HSE06+D3(BJ) predicts that monoclinic C6H8N2O2 (P2_1/c) (under biaxial strain of -1.2% in the (001) plane) has a theoretical band gap Eg of 3.2 eV.
PBE0 predicts that monoclinic NbLi3S2Se2 (Cc) (Cc atomic arrangement with 53% mixed pairs) (remark: doubtful: a label or description may not fit the structure that was computed) has a theoretical band gap Eg of 4.1 eV.
hybrid DFT (HSE06) gives tetragonal PtIrSr2Si2 (P-4m2) (under +5.4% shear between [100] and [001]) a theoretical band gap Eg of 0.0 eV.
hybrid DFT (HSE06) predicts that tetragonal BiAlPt2ZrHf (I-4) has a theoretical band gap Eg of 1.2 eV.
DFT-PBEsol gives hexagonal V3GeN2 (P6_3/mmc) (at the lattice parameters of Ti3GeN2) a theoretical band gap Eg of 0.0 eV.
DFT-PBEsol predicts that tetragonal Li8Mg (I4/mmm) has a theoretical band gap Eg of 0.0 eV.
PBEsol0 predicts that monoclinic Mg2Fr4Se3O (Cm) has a theoretical band gap Eg of 3.1 eV.
hybrid DFT (HSE06) gives tetragonal Pb2Pd2Nd (I4/mmm) (remark: not the ground state; doubtful: the cell isn't fully relaxed) a theoretical band gap Eg of 0.0 eV.
r2SCANh gives triclinic Li2HPS4 (P1) (uniaxially strained by -2% along [100]) a theoretical band gap Eg of 3.6 eV.
DFT (LDA) predicts that tetragonal calcium squarate (I4_1/amd) has a theoretical band gap Eg of 3.8 eV.
WC gives Ta3In2 (R-3m) (at 2 GPa) a theoretical band gap Eg of 0.0 eV.
hybrid DFT (HSE06) gives monoclinic AlBPSb (Pm) (under biaxial strain of -3% in the (001) plane) a theoretical band gap Eg of 0.0 eV.
hybrid DFT (HSE06) gives B3AlN2As2 (Pm) a theoretical band gap Eg of 0.7 eV.
DFT-PBEsol predicts that cubic MgBa2SeO6 (Fm-3m) (under biaxial strain of -1.2% in the (001) plane) has a theoretical band gap Eg of 0.9 eV.
TASK gives orthorhombic C10H4F2O2S (Pnma) (P = 6 GPa) a theoretical band gap Eg of 3.4 eV.
r2SCAN+rVV10 predicts that monoclinic Sn3STe2 (Cm) has a theoretical band gap Eg of 0.2 eV.
hybrid DFT (HSE06) gives Y2Mo2O7 (Fd-3m) (+1.6% uniaxial strain along [001], other dimensions held) a theoretical band gap Eg of 0.0 eV.
DFT-PBEsol gives tetragonal Pd2Pt2Ba2Sb3 (I-4m2) a theoretical band gap Eg of 0.0 eV.
rev-vdW-DF2 gives tetragonal SbICl6 (P-42_1m) a theoretical band gap Eg of 0.6 eV.
DFT (r2SCAN) gives tetragonal Mo5Si3 (I4/mcm) (+0.75% uniaxial strain along [110]) a theoretical band gap Eg of 0.0 eV. Experimentally, unstrained Mo5Si3 (I4/mcm) has a band gap of 0 eV (metallic, no gap).
SCAN predicts that CaZrN2 (P4/nmm) has a theoretical band gap Eg of 2.0 eV.
optB88-vdW gives tetragonal Ni2CoRu5 (I4/mmm) (P = 8 GPa) a theoretical band gap Eg of 0.0 eV.
hybrid DFT (HSE06) gives trigonal Zn4HgCdO6 (P3m1) a theoretical band gap Eg of 0.5 eV.
DFT (r2SCAN) gives monoclinic NbAg2CuS3Te (Cm) (Cm atomic arrangement with 50% mixed pairs) a theoretical band gap Eg of 1.5 eV.